Calculated properties

When ZnCuSn2O6 in R3 is calculated with GGA-PBEsol (remark: doubtful: the cell and its end members may not have kept one structure), the energy of mixing from ZnSnO3 and CuSnO3 in the R-3 structure is 7.496 meV/atom.